Within HSE, the (0001) surface of hexagonal Cu3YMg3 [P63/m, #176] (10.9-Å-thick slab) is found to have a calculated E_gap of 0.0 eV.
Within HSE, the (010) surface of ScPb2BiO6 [P21/c] (11.7 Å film) is found to have a calculated E_gap of 2.4 eV.